First-principles data

Task: estimate the HSE06-D3(BJ)//r2SCAN+rVV10 result for the etch step (*Si)(*SiH)2Si(OH) + H2O(g) → (*Si)(*SiH)Si(OH)2 + *SiH2 (H2O breaking the Si-Si chain bond) on Si(110):H (1 H per top Si) (supercell cross-section 1.25 nm²) (remark: r2SCAN+rVV10 missed its lab check on barriers).
Answer: activation barrier (from the adsorbed state) 2.33 eV, transition-state energy (relative to the separated reactants) 1.98 eV and reverse barrier 1.62 eV

Q: What does DFT-r2SCAN give for an O atom (bonded to 2 In and 1 Zn; 2.91 Å from the defect) at an O vacancy (charge 0; the missing O was bonded to 2 In, 1 Ga and 1 Zn; nearest metals In at 1.8 Å, Zn at 1.9 Å, Ga at 2.2 Å, In at 2.7 Å and Zn at 3.2 Å) in glassy InGaZnO₄ (remark: not checked against measurements; a learned potential made the glass; with the core hole its sign may differ)?
A: The initial-state O 1s binding-energy shift (relative to its element's mean in the defect-free film) is -0.51 eV and the initial-state O 1s binding-energy shift (relative to the same atom without the defect) is 0.13 eV.

Q: What does DFT (LDA) give for ZrO₂:Ca (Pca2₁, 3.12% cation-site substitution, 1.56% of O sites vacant for charge balance) ((111) layer biaxially strained by +2%, one Zr₃₁CaO₆₃ quasirandom cell, no configurational averaging) (remark: not checked against measurements)?
A: The lattice constant a is 5.250 Å, the lattice constant b is 5.063 Å and the lattice constant c is 5.079 Å.

Task: estimate the B3LYP-D4/C-PCM with no outer waters result for [Zn(C₅H₈NO₂)(H₂O)₄]+ in water (octahedral, singlet, ligand bound by 1 amine N and 1 carboxyl O; ligand, in any protonation state: L-prolinate).
Answer: bond length from Zn to the ligand's carboxyl O 2.058 Å, bond length from Zn to the ligand's amine N 2.108 Å, shortest bond length from Zn to water 2.153 Å and longest bond length from Zn to water 2.195 Å